Calculated properties

Crystal	Symmetry	System	Theory	Remark	Result
gaseous pentacarbonyliron (Fe(CO)5)	-	C atom (bonded to O and Fe; the higher in binding energy of 2 such; one of 2 alike), isolated molecule	all-electron r2SCAN ΔSCF on r2SCAN+rVV10 geometries	-	core-level C 1s binding-energy shift (relative to C bonded to 4 H in gaseous CH4) 3.36 eV
HZO	Pc	N incorporated on the O sublattice, on the O site with 1 Hf + 2 Zr neighbours at a mean 2.11 Å, net spin 0 μB at charge +3 and 1 μB at charge +2, in a metastable form at charge +2	DD-r2SCAN	it has rearranged away from the named sites; a lower electronic state was found; such values missed their lab check	relaxation energy (charge +3, from the geometry of charge +2) 2.39 eV; relaxation energy (charge +2, from the geometry of charge +3) 3.77 eV
crystalline BAs (F-43m) containing 3.12 S_As impurities per hundred As sites (1.1×10²¹ cm⁻³)	-	periodic array of neutral dopants, at the undoped r2SCAN lattice, no spin-orbit coupling	r²SCAN	not checked against measurements	Fermi level above the conduction band edge 0.281 eV
initially clean W(110) with 10.6 O atoms added per nm²	-	recoil ejection of W from the surface, kick along the outward normal to the W atom, which has 10 W-W and 3 W-O bonds to the surface and lies 1.16 Å below the highest atom, 0.85 nm² cell at 0 K, one trajectory after a recoil of 17.97 eV	r2SCAN molecular dynamics	-	force pulling the W back (at 107.4 fs) 3.12 eV/Å; force pulling the W back (at 132.34 fs) 2.30 eV/Å; force pulling the W back (at 164.15 fs) 0.83 eV/Å; force pulling the W back (at 198.2 fs) 0.38 eV/Å; force pulling the W back (at 233.77 fs) 0.17 eV/Å
the aqueous cleavage of the Si-N bond of Si(SiH3)2(NH2)-NHSiH3 (a cluster model of silicon-rich nitride) by HF	-	3 further explicit waters, etchant at 1 mol/L, an alternative to the lowest path found, associative path	PBE0-D3(BJ)/SMD//B3LYP-D4	this method missed its lab check; rough, as a constrained structure stands in for a saddle; ωB97M-V's Si-N barriers are far below those from measured etch rates	Gibbs energy barrier at 25 °C (largest rise from the reactants or any minimum reached first) 71.7 kJ/mol
amorphous oxide of In and Zn in the atomic ratio 1:1	-	O atom (neighbours Zn at 1.96 Å (which has 4 O), Zn at 1.98 Å (4 O), In at 2.09 Å (5 O), In at 2.28 Å (6 O)), defect-free, quenched sample 7, 1 eV broadening, energy scale calibrated to ZnO's measured peak	r2SCAN with half a core hole	such values missed their lab check; a learned potential made the glass	onset of the O K-edge absorption (where the cross-section reaches 0.25 Mb) 531.64 eV; centroid of the O K-edge absorption (over 528 to 548 eV) 538.66 eV; peak energy of the O K-edge absorption (1st of 2 peaks) 534.0 eV; peak energy of the O K-edge absorption (2nd of 2 peaks) 538.2 eV
ZB gallium arsenide	-	vacancy-B pair (V(Ga)–B(Ga)), charge -1, Cs symmetry, local vibrational mode: the highest of 3, mainly a stretch of As-B	RPBE at r2SCAN's lattice	-	harmonic wavenumber (64-site cell, one k-point) 520 cm-1
gaseous IrO2F	-	name: fluorodioxoiridium	binary-encounter-Bethe (BEB) theory on G0W0 levels//ωB97X-D3(BJ)	not checked against measurements	peak total electron-impact ionization cross section 9.03 Å²; electron energy at the peak of the ionization cross section 98 eV